DFT results

| crystal | theory | electrons' ionisation threshold [eV] |
|---|---|---|
| 1.15 µm of Al2Ga2As3P, doped to 1e15 cm⁻³ | golden-rule ionisation rates on PBE orbitals with energies matched to HSE06 | 3.31 |